Computed values

Ti5AlSb2 in I4/mcm, (101) surface, ending in Ti over Sb
functional: DFT (r2SCAN)
directionally averaged tensile surface stress: 1.5 N/m

SrFe2P2 (101) surface in I4/mmm, #139, terminated by half a plane of Sr, with Fe beneath
functional: DFT (r2SCAN)
directionally averaged tensile surface stress: -0.3 N/m

Sc2AsSe (10-11) surface in R-3m, #166, terminated by half a plane of Se, with Sc beneath
functional: DFT (r2SCAN)
directionally averaged tensile surface stress: 0.7 N/m

Ca4BiPO in I4mm, (100) surface, ending in Ca4BiPO over Ca4BiPO
functional: DFT (r2SCAN)
directionally averaged tensile surface stress: 0.5 N/m

SrIn4 (001) surface in C2/m, #12, In-terminated, with In and Sr beneath
functional: DFT (r2SCAN)
directionally averaged tensile surface stress: 1.5 N/m

Sr5Ge2P6 (010) surface in Pbam, #55, Sr-terminated, with P beneath
functional: r²SCAN+rVV10
directionally averaged tensile surface stress: -0.2 N/m

Ba7Ga4Sb9 (010) surface in Pmmn, #59, Ba-terminated, with Sb and 2 Sb beneath
functional: r²SCAN+rVV10
directionally averaged tensile surface stress: 0.6 N/m

HgCdSe2 (100) surface in Pmn2_1, #31, HgCdSe2-terminated, with HgCdSe2 beneath
functional: r²SCAN+rVV10
directionally averaged tensile surface stress: 0.3 N/m

Hf3Al3C5 (10-10) surface in P6_3/mmc, #194, terminated by Al2C (out of Hf2Al2C3), with AlC2 (out of Hf2Al2C4), 2 Hf (out of Hf2Al2C3), Al2C3 (out of Hf2Al2C3), Hf2AlC2 (out of Hf2Al2C4), Hf2C2 (out of Hf2Al2C3) and Hf2Al2C3 beneath
functional: DFT (r2SCAN)
directionally averaged tensile surface stress: 2.8 N/m

Zr5C3N2 (10-11) surface in R-3m, #166, terminated by half a plane of Zr, with N, Zr and C beneath
functional: DFT (r2SCAN)
directionally averaged tensile surface stress: -0.8 N/m

Pd2HfIn in Fm-3m, (111) surface, ending in half a plane of In over Pd
functional: DFT (r2SCAN)
directionally averaged tensile surface stress: 2.2 N/m

EuNi2P4 in Fddd, (111) surface, ending in Eu over 2 P
functional: DFT (r2SCAN)
directionally averaged tensile surface stress: 0.3 N/m

Co2P (dicobalt phosphide) in Pnma, #62, (100)-oriented surface, Co-terminated, with Co, P, P, Co, Co and Co beneath
functional: DFT (r2SCAN)
directionally averaged tensile surface stress: -0.3 N/m

Pd21Ge8 (100) surface in I4_1/a, #88, terminated by half a plane of Pd, with Pd and Pd beneath
functional: DFT (r2SCAN)
directionally averaged tensile surface stress: 1.6 N/m

Sc4Zn2InGa (0001) surface in R-3m, #166, terminated by half a plane of In, with Sc beneath
functional: DFT (r2SCAN)
directionally averaged tensile surface stress: 1.8 N/m

cubic perovskite CsHgF3 (210) surface, terminated by half a plane of CsF, with HgF2 beneath
functional: DFT (r2SCAN)
directionally averaged tensile surface stress: 0.0 N/m

HgIn2Te2 (100) surface in P2_1/m, #11, Te-terminated, with In, Te and HgIn beneath
functional: r²SCAN+rVV10
directionally averaged tensile surface stress: 0.6 N/m

Ca3La2Si4 (100) surface in P2_1/c, #14, Si-terminated, with La beneath
functional: DFT (r2SCAN)
directionally averaged tensile surface stress: -0.4 N/m

HoPt2Si (100) surface in Pnma, #62, Ho-terminated, with Si beneath
functional: DFT (r2SCAN)
directionally averaged tensile surface stress: 1.8 N/m

Ni8GeSi7 (010) surface in P-1, #2, Ni-terminated, with Si, Ni, Si and Ge beneath
functional: DFT (r2SCAN)
directionally averaged tensile surface stress: 2.0 N/m

BaScPd2Ga2 (10-10) surface in P-3m1, #164, PdGa-terminated, with BaSc beneath
functional: DFT (r2SCAN)
directionally averaged tensile surface stress: -0.3 N/m

hexagonal tungsten disilicide (0001) surface, WSi2-terminated, with WSi2 beneath
functional: DFT (r2SCAN)
directionally averaged tensile surface stress: 1.1 N/m

TiV2N (001) surface in P4/nmm, #129, TiN-terminated, with V beneath
functional: DFT (r2SCAN)
directionally averaged tensile surface stress: 5.3 N/m

CePdAs in P63/mmc, (10-10) surface, ending in PdAs over 2 Ce
functional: DFT (r2SCAN)
directionally averaged tensile surface stress: 1.3 N/m